Calculated properties

## a single Pt adatom on Ag(111)
r²SCAN+rVV10 results
nearest-neighbour distance to Ag at the preferred adsorption site: 2.60 Å
Δz from the clean surface's topmost atom, at the most stable binding site: 1.89 Å
QTAIM (Bader) charge at the minimum-energy site: -0.43 e
size of the adatom's Hirshfeld spin moment at its lowest-energy binding site: 0.00 Bohr magnetons